First-principles data

interstitial O near the interface of amorphous HfO2 on amorphous In3GaZn2O8, 1.0 Å into the amorphous HfO2 from interface 1, bonded to 1 In + 2 O at charge +2, bonded to 1 Hf + 1 In + 1 Zn at charge -2; HSE06 (remark: one site in one model; this method missed its lab check); (+1/0) charge transition level above the a-In3GaZn2O8 VBM: 1.11 eV; energy from the +1/0 transition level up to the amorphous In3GaZn2O8 CBM: 1.16 eV; (+1/0) charge transition level above the a-HfO2 VBM: 1.53 eV; energy from the +1/0 transition level up to the amorphous HfO2 CBM: 4.02 eV